Calculated properties

We ran PBEsol on Ti2PbBaO6 (space group #107) (+0.8% (001) biaxial strain) and found that its unit-cell parameter a is 5.598 Å, its c-axis lattice parameter is 8.120 Å, its mass per unit volume is 7.000 g/cm^3, its mean nearest-neighbor separation is 2.050 Å, its d_min(Ba–first shell) is 2.755 Å and its largest Ba–ligand distance in the first coordination shell is 2.921 Å.